First-principles data

Gd₂CaTe₄ [P2/m, no. 10] by r²SCAN+rVV10 => formation energy per atom -1.71 eV atom⁻¹